DFT results

Task: estimate the r2SCAN+U, of the electrons alone, at long wavelengths result for monoclinic magnesium metavanadate in C2/c.
Answer: birefringence 0.255 and refractive index 1.912

Q: What does HSEsol, of the electrons alone, at long wavelengths give for tetragonal Ga$_{2}$MgTe$_{4}$ in I-4?
A: The birefringence is 0.064 and the refractive index is 2.739.

Task: estimate the r2SCAN, of the electrons alone, at long wavelengths result for tetragonal MgAg$_{2}$GeO$_{4}$ in I-4.
Answer: birefringence 0.048 and refractive index 2.032

Task: estimate the r2SCAN, of the electrons alone, at long wavelengths result for monoclinic ZnTlAsO$_{4}$ in P2$_{1}$.
Answer: birefringence 0.007 and refractive index 1.882

Task: estimate the HSE06, of the electrons alone, at long wavelengths result for tetragonal BST50 in I4mm.
Answer: birefringence 0.082 and refractive index 2.222
As measured, Ba0.5Sr0.5TiO3 (alloy, Pm-3m) has a refractive index of 2.45 (film, at 470 nm, 298 K).

Task: estimate the HSE06, on the structure from r2SCAN+rVV10, of the electrons alone, at long wavelengths result for cubic MnZn$_{3}$Se$_{4}$ in P-43m.
Answer: birefringence 0.000 and refractive index 2.423

Task: estimate the r2SCANh, of the electrons alone, at long wavelengths result for ZnInGaSe4 in I-4.
Answer: birefringence 0.018 and refractive index 2.507

Task: estimate the HSE06, of the electrons alone, at long wavelengths result for triclinic RbNTeO$_{3}$F$_{4}$ in P-1.
Answer: birefringence 0.110 and refractive index 1.464

Q: What does r2SCAN, of the electrons alone, at long wavelengths give for SrMgB2O5 in P21/c?
A: The birefringence is 0.080 and the refractive index is 1.662.

Task: estimate the HSE06, of the electrons alone, at long wavelengths result for cubic silicon dicarbodiimide in Pn-3m.
Answer: birefringence 0.000 and refractive index 1.557

Task: estimate the r2SCANh, of the electrons alone, at long wavelengths result for Tl3TaO4 in P63/m.
Answer: birefringence 0.116 and refractive index 1.987

Task: estimate the r2SCAN0, of the electrons alone, at long wavelengths result for rhombohedral BiLuBa$_{2}$O$_{6}$ in R-3.
Answer: birefringence 0.008 and refractive index 1.985